Compound & Symmetry & Theory & Result \\
\hline
AlGaSnBi2 & P4/nmm & PET-OMat-S (machine-learned potential) & atomic volume 27 Å³/atom \\
tetragonal Ba5Sb2OSe & P4/mmm, No. 123 & MVS & me* 0.30 m0 \\